Computed values

| Formula | Symmetry | System | Method | Remark | Result |
|---|---|---|---|---|---|
| Ba3Si2As4 | C2/c | (001) surface, 6.5 Å film | GGA-PBEsol | doubtful: this method may have relaxed the cell to another structure than the given one | ionization energy 3.7 eV |
| C1 Cr2 La2 Si2 | I4/mmm | neutral V$_\text{Cr}$ center, pure-element reservoirs, 35-atom supercell | HSE06 | doubtful: it includes the strain energy of another functional's geometry | defect formation energy 1.6 eV |
| Cu2 Hf1 Sc3 | P4/mmm | - | N12 | - | density of states within about 0.4 eV of the Fermi level 1.094 states/eV per atom |
| C6 Nb2 Ta3 Ti1 | P1 | neutral V$_\text{C}$ center (site 5 of 6), simulation box of 24 atoms | HSE06 | - | density of states within about 0.4 eV of the Fermi level 0.260 states/eV per atom |
| Al1 Co8 Ta1 Ti2 | Pmm2 | Zr$_\text{Ti}$ center (next to 2 Al, 12 Co and 2 Ti), on 1 of 4 sublattice sites | r²SCAN | doubtful: two programs disagree under PBEsol | spin polarisation near the Fermi level -30.50 %; net spin moment of the cell 17.52 μB |
| B1 Cl2 H8 In1 Na4 O8 | P$\bar{4}$m2 | - | mBEEF | - | volume 12 Å³/atom |
| Ni1 O8 Re2 | P$\bar{3}$m1 | Tc$_\text{Re}$ center, on 1 of 6 sublattice sites | r2SCAN+rVV10 | - | calculated widest gap near the Fermi level 2.693 eV; calculated gap between filled and empty levels 2.693 eV |
| Ca1 Cu2 Ge1 S4 | I$\bar{4}$2m | Se$_\text{S}$ center, on 1 of 16 sublattice sites | r2SCANh | - | calculated widest gap near the Fermi level 2.135 eV; calculated gap between filled and empty levels 2.135 eV |
| ZrTa2Nb3 | P4/mmm | (110) surface, 7.0 Å film | HSE06 | - | calculated band gap 0.0 eV |
| La1 Ni2 Sc1 Sn2 | P$\bar{3}$m1 | - | HSE06 | - | bulk modulus 92 GPa |
| CoNi | P-3m1 | neutral Co-on-Ni antisite, 36-atom cell, Ni-rich | SevenNet-0 (machine-learned potential) | - | defect formation energy -0.1 eV |
| P2 Ti2 W1 | P4/mbm | - | PBEsol+DMFT | - | largest lasting moment of a d shell in the paramagnet 0.110 μB; largest instantaneous moment of a d shell 1.609 μB; mass enhancement of the quasiparticles 1.093 |